Formula, Symmetry, System, Method, Remark, Top optical phonon [cm-1]
Ga4Zn, "P4/nbm, no. 125", -, AM05, without LO-TO splitting, 212
Al2Ga2Sc3LuO12, "R3, no. 146", "under uniaxial strain of +2.4% in the [0001] direction, other dimensions fixed", SevenNet-0 (machine-learned potential), without LO-TO splitting, 679
AlCuNiCo, "F-43m, no. 216", -, MACE-MPA-0 (machine-learned potential), not the ground state; without LO-TO splitting, 298
CdPbTe2, "I4/mcm, no. 140", -, SevenNet-0 (machine-learned potential), without LO-TO splitting, 141
hcp Cd, P63/mmc, -4.5% biaxial strain in the (0001) plane, PET-OMAD-S (machine-learned potential), without LO-TO splitting, 104
AlOCl, "Pmmn, no. 59", [100] axis strained uniaxially by +1%, r2SCAN+rVV10, without LO-TO splitting, 830
ScLiNa2F6, "Fm-3m, no. 225", -, PBEsol, without LO-TO splitting, 561
Pb5STe4, "I4/mmm, no. 139", -, GFN1-xTB (tight binding), without LO-TO splitting, 263